When splitting of chemisorbed AlH(CH$_{3}$)$_{2}$ into adsorbed Al(CH$_{3}$)$_{2}$ and a hydrogen adatom on Al-terminated Al$_{3}$Ti(110) is calculated with rev-vdW-DF2, the Al–H distance in the transition state, breaking bond is 2.33 angstrom, the magnitude of the TS imaginary frequency with the slab atoms held fixed is 275 cm-1, the net Bader charge on the adsorbate in the activated complex is -0.84 e and the zero-point energy contribution to the forward activation barrier is -0.08 eV.

We ran rev-vdW-DF2 on AlH$_{3}$* ⟶ AlH$_{2}$* + H* at the Al-terminated (110) facet of γ-phase TiAl and found that its Al–H distance in the transition state, breaking bond is 2.22 angstrom, its magnitude of the TS imaginary frequency with the slab atoms held fixed is 66 cm-1, its net Bader charge on the adsorbate in the activated complex is -1.36 e and its zero-point energy contribution to the forward activation barrier is -0.01 eV.

When the reaction AlHI* → AlI* + H* on Al/Ir-terminated IrAl(110) is calculated with rev-vdW-DF2, the Al–H distance in the transition state, breaking bond is 2.92 angstrom, the magnitude of the TS imaginary frequency with the slab atoms held fixed is 379 cm-1, the net Bader charge on the adsorbate in the activated complex is 1.00 e and the zero-point energy contribution to the forward activation barrier is -0.05 eV.

When the reaction AlH2(Cp)* → AlH(Cp)* + H* on Al/Co-terminated CoAl(110) is calculated with rev-vdW-DF2, the Al–H distance in the transition state, breaking bond is 2.48 angstrom, the magnitude of the TS imaginary frequency with the slab atoms held fixed is 351 cm-1, the net Bader charge on the adsorbate in the activated complex is -0.68 e and the zero-point energy contribution to the forward activation barrier is -0.04 eV.

We ran rev-vdW-DF2 on the reaction Ni(tmeda)Cl* + AlH(CH3)2Cl* → NiH(tmeda)Cl* + Al(CH3)2Cl* on Al/Ni-terminated NiAl(110) (tmeda: tetramethylethylenediamine) (remark: an earlier saddle may be higher; further bonds break past the saddle) and found that its Al–H distance in the transition state, breaking bond is 2.43 angstrom, its Ni–H distance in the transition state, forming bond is 2.28 angstrom, its magnitude of the TS imaginary frequency with the slab atoms held fixed is 196 cm-1, its net Bader charge on the adsorbate in the activated complex is -1.51 e and its zero-point energy contribution to the forward activation barrier is -0.07 eV.

When AlH$_{3}$Cl* + TaCl$_{4}$* -> TaHCl$_{4}$* + AlH$_{2}$Cl* on Al-terminated Al$_{3}$Ta (110) is calculated with rev-vdW-DF2 (remark: a lower path, on which other bonds change too, may exist), the Al–H distance in the transition state, breaking bond is 2.56 angstrom, the H–Ta distance in the transition state, forming bond is 2.74 angstrom, the magnitude of the TS imaginary frequency with the slab atoms held fixed is 375 cm-1, the net Bader charge on the adsorbate in the activated complex is -2.79 e and the zero-point energy contribution to the forward activation barrier is -0.02 eV.

When AlHCl2(a) → AlCl2(a) + H(a) on the Al-terminated (100) face of RuAl is calculated with rev-vdW-DF2, the Al–H distance in the transition state, breaking bond is 3.63 angstrom, the magnitude of the TS imaginary frequency with the slab atoms held fixed is 293 cm-1, the net Bader charge on the adsorbate in the activated complex is -0.54 e and the zero-point energy contribution to the forward activation barrier is -0.09 eV.

When the reaction AlH2(acac)* → AlH(acac)* + H* on Al/Sc-terminated Al3Sc(111) (acac: acetylacetonate) is calculated with rev-vdW-DF2, the Al–H distance in the transition state, breaking bond is 1.96 angstrom, the magnitude of the TS imaginary frequency with the slab atoms held fixed is 119 cm-1, the net Bader charge on the adsorbate in the activated complex is -1.85 e and the zero-point energy contribution to the forward activation barrier is -0.04 eV.

We ran rev-vdW-DF2 on AlH$_{2}$F(a) → AlHF(a) + H(a) on the Mo(110) facet and found that its Al–H distance in the transition state, breaking bond is 1.90 angstrom, its magnitude of the TS imaginary frequency with the slab atoms held fixed is 96 cm-1, its net Bader charge on the adsorbate in the activated complex is -0.28 e and its zero-point energy contribution to the forward activation barrier is -0.03 eV.